First-principles data

* RbCdAs (P6_3/mmc): HSEsol calculated E_g (direct) 0.42 eV, calculated density 4.82 g/cm³, formation energy with respect to competing phases 31 meV atom⁻¹
* wolframite-type MgWO4 (P2/c): HSE06 calculated E_g (direct) 5.04 eV, calculated density 6.89 g/cm³, formation energy with respect to competing phases -83 meV atom⁻¹; vs measured: band gap 4.06 eV (wolframite, direct, optical absorption), density 6.89 g/cm³
* MgI2 (I-42d): HSE06 calculated E_g (direct) 4.65 eV
* AlAsO3 (P6_322): HSE06 calculated E_g (direct) 5.55 eV
* Cs2ReCl6 (Fm-3m): HSE06 calculated E_g (direct) 3.09 eV
* Ba2TaIrSe6 (P-3m1): HSEsol calculated E_g (direct) 1.04 eV, calculated density 7.31 g/cm³, formation energy with respect to competing phases 62 meV atom⁻¹
* Cs2BaEuI6 (R3): PBE calculated E_g (direct) 1.25 eV
* ZnWTeO6 (P21212): r2SCAN calculated E_g (direct) 3.88 eV
* CrWF6 (Fm-3m): r²SCAN+U calculated E_g (direct) 3.06 eV
* K2AgAsBr6 (Fm-3m): HSE06 calculated E_g (direct) 2.63 eV
* ordered In0.5Al1.5Te3 (P1): HSE06 calculated E_g (direct) 1.78 eV
* CsAgCd2P2 (C2/m): HSE06 calculated E_g (direct) 0.71 eV